Simulation summary

compound	space group	case	theory	remark	result
Nb3MoRu2	P4/mmm	neutral Vac(Ru), simulation box of 24 atoms	SCAN	-	density of electronic states g(E) within roughly 0.4 eV on either side of the Fermi level 0.659 states/eV per atom
FeCo8	C2/m	-	BEEF-vdW	-	density of electronic states g(E) within roughly 0.4 eV on either side of the Fermi level 1.046 states/eV per atom; spin polarisation near the Fermi level -67.03 %; maximum site-projected spin moment 2.577 Bohr magnetons
In2PSb	P-3m1	neutral In-on-P antisite (site 2 of 2), 36-atom cell	r²SCAN	-	density of electronic states g(E) within roughly 0.4 eV on either side of the Fermi level 0.420 states/eV per atom
Ba4BiP	P4/mmm	neutral Bi vacancy, 24-atom cell	r2SCAN+rVV10	-	density of electronic states g(E) within roughly 0.4 eV on either side of the Fermi level 0.742 states/eV per atom
Mo2VSnS8	P3m1	-	DFT-LDA	-	density of electronic states g(E) within roughly 0.4 eV on either side of the Fermi level 0.249 states/eV per atom; spin polarisation near the Fermi level -8.51 %; maximum site-projected spin moment 0.506 Bohr magnetons
MgCuSb	Cmc2_1	Sn(Sb), substituted fraction x = 1/8	r2SCAN+SOC	-	density of electronic states g(E) within roughly 0.4 eV on either side of the Fermi level 0.123 states/eV per atom
Ni2Al9	P2_1/c	-	GGA-PBEsol	-	density of electronic states g(E) within roughly 0.4 eV on either side of the Fermi level 0.332 states/eV per atom
Fe2RhAu	P4/mmm	-	r²SCAN	-	density of electronic states g(E) within roughly 0.4 eV on either side of the Fermi level 0.633 states/eV per atom; spin polarisation near the Fermi level -61.56 %; maximum site-projected spin moment 3.276 Bohr magnetons
ZrV4Mo	F-43m	Cr substituting for V, 1 in 16	SG4	-	density of electronic states g(E) within roughly 0.4 eV on either side of the Fermi level 1.233 states/eV per atom
MnCo2Fe3	P-3m1	-	vdW-DF-C09	-	density of electronic states g(E) within roughly 0.4 eV on either side of the Fermi level 1.161 states/eV per atom; spin polarisation near the Fermi level 6.15 %; maximum site-projected spin moment 2.550 Bohr magnetons
Ti2TaNi	P4/mmm	-	r²SCAN	-	density of electronic states g(E) within roughly 0.4 eV on either side of the Fermi level 0.919 states/eV per atom
CaMgIn	I4/mmm	Ag(Mg), substituted fraction x = 1/10	HSE	-	density of electronic states g(E) within roughly 0.4 eV on either side of the Fermi level 0.503 states/eV per atom
Mg3Ga	R-3m	-	MS0	-	density of electronic states g(E) within roughly 0.4 eV on either side of the Fermi level 0.367 states/eV per atom
MgCu2-type NpNi2	-	Fe(Ni), Fe doping level: 25%	LDA+SOC	doubtful: the run may have ended in a false, metastable or unconverged electronic or spin state	density of electronic states g(E) within roughly 0.4 eV on either side of the Fermi level 2.400 states/eV per atom; net spin magnetisation per cell 0.001 Bohr magnetons; maximum site-projected spin moment 0.012 Bohr magnetons
NbCo7	Fm-3m	Ti(Nb), substituted fraction x = 1/4	DFT-LDA	-	density of electronic states g(E) within roughly 0.4 eV on either side of the Fermi level 1.417 states/eV per atom; spin polarisation near the Fermi level -31.02 %; net spin magnetisation per cell 31.64 Bohr magnetons; maximum site-projected spin moment 1.509 Bohr magnetons
Ti2AlSn	P4/mmm	Mo(Ti), substituted fraction x = 1/16	HSEsol	-	density of electronic states g(E) within roughly 0.4 eV on either side of the Fermi level 0.464 states/eV per atom